Simulation summary

Crystal	Space group	Functional	Magnetic moment per atom [μB/atom]
Li-Ni-Zn compound LiNiZn	Imm2, No. 44	PBEsol	0.0
MgCd(SCN)4	Pc	r²SCAN	0.0
Li-Mo-Ir compound LiMoIr6	Pmm2, No. 25	r²SCAN	0.0
Cs2HAsO4·2H2O	P21/c	r2SCAN+rVV10	0.0